First-principles data

symmetrical tilt grain boundary (202̄1)[12̄10] in hcp osmium
functional: RPBE
remark: the same calculation in r2SCAN missed its lab check
excess energy of the grain boundary per unit area: 1.173 J m⁻²

(112̄2) TB in WC (WC type)
functional: GGA-PBEsol
remark: not checked against measurements
excess energy of the grain boundary per unit area: 3.556 J m⁻²

Σ11 (113)[1-10] symmetric tilt grain boundary in rock-salt TiN
functional: GGA-PBEsol
remark: not checked against measurements
excess energy of the grain boundary per unit area: 2.869 J m⁻²

Σ51 (117)[1-10] symmetric tilt grain boundary in rock-salt HfN
functional: GGA-PBEsol
remark: not checked against measurements; may depend on the cell's size
excess energy of the grain boundary per unit area: 2.342 J m⁻²

Σ81 (778)[1-10] symmetric tilt grain boundary in bcc Mo
functional: GGA-PBEsol
remark: the same calculation in r2SCAN missed its lab check
excess energy of the grain boundary per unit area: 2.052 J m⁻²

Σ3 (445̄)/(2̄2̄7)[11̄0] asymmetric tilt grain boundary in CsCl-type RhAl
functional: RPBE
remark: not checked against measurements
excess energy of the grain boundary per unit area: 0.889 J m⁻²

the asymmetric 104° grain boundary (2 -3 5)/(-1 0 -1) in MnP-type NiSi
functional: r²SCAN
remark: not checked against measurements; may depend on the cell's size
excess energy of the grain boundary per unit area: 0.93 J m⁻²

Σ13 (111) twist grain boundary in diamond-cubic Si
functional: r²SCAN
remark: not checked against measurements
excess energy of the grain boundary per unit area: 0.611 J m⁻²
interfacial excess volume per unit area: 0.12 Å

Σ77 (8-23)[11-2] symmetric tilt grain boundary in CsCl-type NiAl
functional: GGA-PBEsol
remark: not checked against measurements
excess energy of the grain boundary per unit area: 1.193 J m⁻²

the Σ5 (430)/(100)[001] asymmetric tilt grain boundary in fcc Ir
functional: GGA-PBEsol
remark: the same calculation in r2SCAN missed its lab check
excess energy of the grain boundary per unit area: 1.987 J m⁻²

(314̄1) TB in hcp-Ti
functional: r²SCAN
remark: this method missed its lab check; may depend on the cell's size
excess energy of the grain boundary per unit area: 0.569 J m⁻²
excess volume per unit interface area: 0.10 Å

Σ5 (430)/(100)[001] asymmetric tilt grain boundary in rock-salt MgO
functional: GGA-PBEsol
remark: not checked against measurements
excess energy of the grain boundary per unit area: 1.724 J m⁻²

asymmetric 27.8° grain boundary (2 -8 7)/(-10 4 1) (Σ13) in L12 Al3Lu
functional: RPBE
remark: not checked against measurements; a lower structure may exist
excess energy of the grain boundary per unit area: 0.82 J m⁻²

the Σ89 (994)[1-10] symmetric tilt grain boundary in bcc W
functional: r²SCAN
remark: this method missed its lab check
excess energy of the grain boundary per unit area: 2.999 J m⁻²
excess volume per unit interface area: 0.32 Å

Σ31 (51-60)[0001] symmetric tilt grain boundary in hcp Ru
functional: RPBE
remark: the same calculation in r2SCAN missed its lab check; a lower structure may exist
excess energy of the grain boundary per unit area: 1.801 J m⁻²

the Σ11 (113)[1-10] symmetric tilt grain boundary in diamond-cubic Ge
functional: HSE
remark: not checked against measurements
excess energy of the grain boundary per unit area: 0.378 J m⁻²